Simulation summary

At the r2SCAN with spin–orbit coupling level, hexagonal BaCaS2 [#194] shows a valence spin splitting of 0.00 meV, a valence spin splitting coefficient α of 0.00 eV Å, a conduction spin splitting of 0.00 meV and a conduction spin splitting coefficient α of 0.00 eV Å.
At the r2SCAN with spin–orbit coupling level, orthorhombic YWB4 [#55] shows a valence spin splitting of 0.00 meV, a valence spin splitting coefficient α of 0.00 eV Å, a conduction spin splitting of 0.00 meV and a conduction spin splitting coefficient α of 0.00 eV Å.
At the r2SCAN with spin–orbit coupling level, tetragonal Cu4SiP8 [#88] shows a valence spin splitting of 0.00 meV, a valence spin splitting coefficient α of 0.00 eV Å, a conduction spin splitting of 0.00 meV and a conduction spin splitting coefficient α of 0.00 eV Å.
According to r2SCAN with spin–orbit coupling, monoclinic Ca2LaAgSe4 [#10] has a valence spin splitting of 0.00 meV, a valence spin splitting coefficient α of 0.00 eV Å, a conduction spin splitting of 0.00 meV and a conduction spin splitting coefficient α of 0.00 eV Å.